Calculations on In3 Rh2 Ti3 (P6̄2m) with r2SCAN+SOC yield a D(E) averaged from about 0.4 eV below to about 0.4 eV above EF of 0.584 states/eV per atom.